Simulation summary

Compound  System  Method  Remark  Initial-state contribution to the O 1s binding energy shift from the average over O atoms in the defect-free film [eV]  Initial-state ΔBE(O 1s) vs. the same atom without the defect [eV]
amorphous InGaZnO4 (cooled at 3 K/ps)  O atom (bonded to 3 In; 3.89 Å from the defect) at an O vacancy holding two H (charge +2; as one H on metal and a hydroxyl; the missing O was bonded to 1 In, 1 Ga and 2 Zn; nearest metals Ga at 1.9 Å, Zn at 2.1 Å, Zn at 2.5 Å, In at 2.6 Å and Ga at 3.5 Å)  DFT (r2SCAN)  not checked against measurements; a learned potential made the glass; includes a lasting rearrangement of the glass; without the cell's charged background, about 0.2 eV higher per unit of positive charge; with the core hole its sign may differ  -0.55  0.02